DFT results

HSE predicts that Na<sub>4</sub>ZnAs<sub>2</sub> in R-3m, no. 166 has a computed band gap of 1.17 eV.

rVV10 predicts that NbMo<sub>3</sub>Se<sub>2</sub>Te<sub>6</sub> in P3m1, no. 156 has an energy of formation of -0.32 eV/atom.

r²SCAN gives IrCu<sub>8</sub> in I4/mmm, no. 139 (-1.5% [110] uniaxial strain) a density of states within about 0.2 eV of the Fermi level of 0.423 states/eV per atom, an energy relative to the unstrained cell of 0.609 meV/atom and a uniaxial stress, positive in tension of -1.049 GPa.

MACE-MPA-0 (machine-learned potential) predicts that body-centered cubic Na ((111) plane strained biaxially by -1.5%) has an energy relative to the unstrained cell of 0.885 meV/atom and a mean in-plane stress, positive in tension of -0.261 GPa.